## In2MoWN6 (R3, No. 146)
DFT-LDA results
orientationally averaged effective hole mass (harmonic average): 0.912 m₀

## PtGeO (Pca21)
GGA-PBEsol results
orientationally averaged effective hole mass (harmonic average): 1.119 m₀
GH: 70.48 GPa
Young's modulus (Voigt–Reuss–Hill average): 185.9 GPa
ν (Hill average): 0.319
isotropic aggregate VP: 4.809 km/s

## Na2TlAsO4 (I-42m, No. 121)
BLYP results
remark: doubtful
orientationally averaged effective hole mass (harmonic average): 1.157 m₀

## RbAlP (C2/m, No. 12), +1.6% uniaxial strain parallel to [010]
r²SCAN results
orientationally averaged effective hole mass (harmonic average): 0.467 m₀
E_strained − E_unstrained: 1.360 meV atom⁻¹
uniaxial normal stress (compression negative): 1.052 GPa